With HSE06, we obtain for monoclinic NaCuVF7 (C2/c, No. 15) a net spin moment of 0.00 μB per atom.

With r2SCAN, we obtain for Mg2Mn2GeSi (P4mm) a net spin moment of 0.00 μB per atom.

Calculations on TiGe5 (Pmma) with r2SCAN yield a largest atomic magnetic moment of 0.47 Bohr magnetons, a net magnetization of 0.00 T, an abs(P(EF)) of 0.00 % and a magnetic energy difference ΔE = E_other − EFM (lowest-energy other order) of -4 meV per magnetic atom.

Calculations on cubic RaZrF6 (Fm-3m, No. 225) with HSE06 yield a calculated minimum direct energy gap of 8.91 eV.

With r2SCAN+rVV10, we obtain for Sc2Te2S (C2/c) a calculated minimum direct energy gap of 1.02 eV.

With r2SCAN, we obtain for tetragonal NaCdOF (P4/mmm, No. 123) a V/N of 12.8 A^3/atom.

With r2SCAN, we obtain for orthorhombic Sr4NiRuO8 (Cmmm, No. 65) a modulus of elasticity in shear of 66 GPa and a Young's modulus of elasticity of 169 GPa.

With r2SCAN+rVV10, we obtain for orthorhombic CoGeMoSe6 (Pnma, No. 62) a ΔEf of -0.39 eV/atom.